Within MACE-MPA-0+D3(BJ) (machine-learned potential), trigonal CoScCs2Br6 (space group P-3m1, No. 164) is found to have a bulk elastic modulus of 14 GPa.
rhombohedral ZnMn2C (space group R3m, No. 160) was studied in DFT-PBEsol, where its bulk elastic modulus equals 162 GPa.
Within DFT-PBEsol, tetragonal ordered Cu4Sn0.5Ge0.5 (space group P422, No. 89) is found to have a bulk elastic modulus of 125 GPa.
orthorhombic NbTaSc2O8 (space group Immm, No. 71) was studied in MACE-MPA-0 (machine-learned potential), where its bulk elastic modulus equals 180 GPa.
Within PET-OMAD-S (machine-learned potential), tetragonal RhTaZr2 (space group P4/mmm, No. 123) is found to have a bulk elastic modulus of 142 GPa.
Within SevenNet-0 (machine-learned potential), tetragonal ordered Hf0.5Ti0.5Ag5 (space group I4/mmm, No. 139) is found to have a bulk elastic modulus of 93 GPa.
Within PET-OMAD-S (machine-learned potential), Ga8Al4AsPSb10 (space group Cm) is found to have a bulk elastic modulus of 52 GPa.
Within PET-OMAD-S (machine-learned potential), orthorhombic ZnHg4Se4Te (space group Imm2, No. 44) is found to have a bulk elastic modulus of 50 GPa.